{"compound": "bare W(110)", "system": "MoOCl4 adsorbed on a full inhibitor layer of trimethoxy(propyl)silane (bound by Si(nPr)(OMe)3 → SiC5H13O2* + CH2O* + ½ H2; 2.0 per nm²), 1.48 nm² cell, gas at 10 Pa", "method": "transition-state theory on optB88-vdW//r²SCAN+rVV10", "remark": "not checked against measurements; each molecule is taken to wait as the bound ion; the adsorbed precursor is ionized, so this holds only at about one per cell; with estimated vibrations", "log10 of the equilibrium fractional coverage of the molecular (non-dissociated) precursor state at 400 °C, ignoring its reactions": 0.0}
{"compound": "bare CoSi2(111), ending in a Si-Co-Si trilayer", "system": "C atom (bonded to 2 O, and to Co of the surface) of intact adsorbed CO2, coverage 0.91 per nm²", "method": "r²SCAN ΔSCF on r²SCAN+rVV10 geometries", "remark": "its lab check passed, but had no case like this", "binding energy of the C 1s photoemission line (zero at the Fermi level, calibrated using one measured line) [eV]": 286.62}